Computed values

Crystal  Space group  Theory  Result  lab value
wurtzite beryllium monosulfide  -  GGA-PBEsol  polycrystalline shear modulus in the Voigt-Reuss-Hill approximation 64.94 GPa; Young's modulus (Voigt–Reuss–Hill average) 159.2 GPa; elastic tensor component C<sub>11</sub> 190.1 GPa; elastic tensor component C<sub>12</sub> 57.14 GPa; elastic tensor component C<sub>13</sub> 38.99 GPa  -
YAl<sub>2</sub>N<sub>3</sub>  P-3m1  PET-MAD-S 1.6 (machine-learned potential)  polycrystalline shear modulus in the Voigt-Reuss-Hill approximation 135.6 GPa; Young's modulus (Voigt–Reuss–Hill average) 334.2 GPa; elastic tensor component C<sub>11</sub> 404.8 GPa; elastic tensor component C<sub>12</sub> 147.8 GPa; elastic tensor component C<sub>13</sub> 63.40 GPa; elastic tensor component C<sub>33</sub> 511.6 GPa  -
ordered Ta<sub>0.5</sub>Nb<sub>0.5</sub>W  F-43m  PET-OMat-S (machine-learned potential)  polycrystalline shear modulus in the Voigt-Reuss-Hill approximation 68.30 GPa; Young's modulus (Voigt–Reuss–Hill average) 186.6 GPa; elastic tensor component C<sub>11</sub> 330.8 GPa; elastic tensor component C<sub>12</sub> 182.7 GPa; elastic tensor component C<sub>44</sub> 64.73 GPa; polycrystalline Poisson's ratio ν (Hill average) 0.366  -
Zn4Ga2O7  P63/mmc  MACE-MPA-0 (machine-learned potential)  polycrystalline shear modulus in the Voigt-Reuss-Hill approximation 45.59 GPa; Young's modulus (Voigt–Reuss–Hill average) 123.9 GPa; elastic tensor component C<sub>11</sub> 206.6 GPa; elastic tensor component C<sub>12</sub> 139.1 GPa; elastic tensor component C<sub>13</sub> 94.21 GPa; elastic tensor component C<sub>33</sub> 251.7 GPa  -
Zr<sub>3</sub>TiPt<sub>4</sub>Si<sub>4</sub>  Pm  PET-MAD-S 1.6 (machine-learned potential)  polycrystalline shear modulus in the Voigt-Reuss-Hill approximation 83.79 GPa; Young's modulus (Voigt–Reuss–Hill average) 216.1 GPa; polycrystalline Poisson's ratio ν (Hill average) 0.289; longitudinal sound speed in the polycrystalline material 5.190 km/s; polycrystalline transverse sound velocity 2.825 km/s; θ<sub>D</sub> from elastic constants 372.3 K  -
CsKTe  F-43m  GGA-PBEsol  polycrystalline shear modulus in the Voigt-Reuss-Hill approximation 4.46 GPa; Young's modulus (Voigt–Reuss–Hill average) 11.97 GPa; elastic tensor component C<sub>11</sub> 20.32 GPa; elastic tensor component C<sub>12</sub> 8.59 GPa; elastic tensor component C<sub>44</sub> 3.72 GPa  -
zinc-blende BP  F-43m  AM05  polycrystalline shear modulus in the Voigt-Reuss-Hill approximation 163.3 GPa; Young's modulus (Voigt–Reuss–Hill average) 369.5 GPa; elastic tensor component C<sub>11</sub> 343.5 GPa; elastic tensor component C<sub>12</sub> 78.76 GPa; elastic tensor component C<sub>44</sub> 188.0 GPa  shear modulus 136 GPa, Young's modulus 324 GPa, C11 315 GPa (cubic, single crystal, 298 K), C12 100 GPa (zincblende, 298 K, Brillouin scattering), C44 160 GPa (zincblende, 298 K, Brillouin scattering)
CdZnSnO4  Pmma  GGA-PBE  polycrystalline shear modulus in the Voigt-Reuss-Hill approximation 47.95 GPa; Young's modulus (Voigt–Reuss–Hill average) 128.1 GPa; polycrystalline Poisson's ratio ν (Hill average) 0.336; longitudinal sound speed in the polycrystalline material 5.497 km/s; polycrystalline transverse sound velocity 2.735 km/s  -